First-principles data

orthorhombic SZO in Pnma, (001) biaxial strain, ε = +2.25%
functional: r2SCAN+rVV10
calculated lowest direct bandgap: 4.127 eV

In3Al2Sb5 in I-4m2
functional: r2SCAN+D3(BJ)
calculated lowest direct bandgap: 0.525 eV

aluminum tantalate in Cmmm
functional: r2SCAN0
calculated lowest direct bandgap: 4.465 eV

GaAsSe2Te, freestanding sheet
functional: hybrid DFT (HSE06)
calculated lowest direct bandgap: 1.787 eV

In3GaSe2S2 in P3m1, -3.6% biaxial strain in the (0001) plane
functional: r2SCANh
calculated lowest direct bandgap: 2.310 eV

Na3LiS4 in P3m1, (0001) biaxial strain, ε = -1%
functional: r2SCAN0
calculated lowest direct bandgap: 3.253 eV

zircon-type scandium arsenate
functional: DFT-LDA
calculated lowest direct bandgap: 3.866 eV

CsRbSnBr2Cl4 in I-4m2, sheared by +1.5% between the [100] and [001] axes
functional: HSE06@PBE
calculated lowest direct bandgap: 3.179 eV

SnSi4Ge5 in Imm2, sheared by +4.5% between the [001] and [100] axes
functional: GFN1-xTB (tight binding)
calculated lowest direct bandgap: 0.299 eV

InAl3O6 in R3, +1.6% biaxial strain in the (0001) plane
functional: DFT (PBE)
calculated lowest direct bandgap: 3.562 eV

TiGeO4 in Cmmm, (010) biaxial strain, ε = +0.5%
functional: HSEsol
calculated lowest direct bandgap: 2.764 eV

MgCd5Se5Te in Cm
functional: DFT (PBEsol)
calculated lowest direct bandgap: 0.559 eV

CdBiSe2Cl, freestanding sheet
functional: GLLB-SC
calculated lowest direct bandgap: 1.733 eV

scheelite-type NaO4I, +3% biaxial strain in (001), no Poisson relaxation
functional: GLLB-SC
calculated lowest direct bandgap: 4.712 eV

Ca2AlTaO6 in I4/m, under 12 GPa pressure
functional: HSE06@PBE
calculated lowest direct bandgap: 6.195 eV

InGa2N3 in P3m1, (0001) biaxial strain, ε = -1%
functional: PBE+D3(BJ)
calculated lowest direct bandgap: 0.514 eV